PBEsol on r2SCAN+rVV10 geometries predicts that a free-standing (101) film of 6 cation layers cut from tetragonal (P42/nmc) ZrO2 (indexed on a 3.6 × 3.6 × 5.2 Å cell, bare, doped with 1 Ti for Zr per 45 Å² cell, dopants in the middle layers) (remark: not checked against measurements) has an energy to dissolve rutile TiO2 in the host and precipitate monoclinic ZrO2 of 0.231 eV per Ti and a magnitude of the dopant-induced change in the vacuum potential step across the slab of 0.02 eV.

one-shot HSE06 on r2SCAN+rVV10 orbitals and geometries gives an unsupported (001) nanosheet comprising 6 cationic layers of orthorhombic Pca21-Hf0.5Zr0.5O2 (polar axis c, Hf and Zr in alternate planes, 1×2 cell, with 2 × (OH⁻ added on the positive face and H⁺ added on the negative face), doped with 1 Ti for Hf per 53 Å² cell, dopants in the middle layers) (remark: not checked against measurements) an energy to dissolve rutile TiO2 in the host and precipitate monoclinic HfO2 of 0.284 eV per Ti.

LDA on r2SCAN+rVV10 geometries predicts that an unsupported (100) nanosheet comprising 6 cationic layers of orthorhombic Pca21-HfO2 (polar axis c, 1×2 cell, bare, doped with 1 Ti for Hf per 51 Å² cell, dopants in the middle layers) (remark: not checked against measurements; the doped film is only metastable) has an energy to dissolve rutile TiO2 in the host and precipitate monoclinic HfO2 of 0.226 eV per Ti and a magnitude of the dopant-induced change in the vacuum potential step across the slab of 0.08 eV.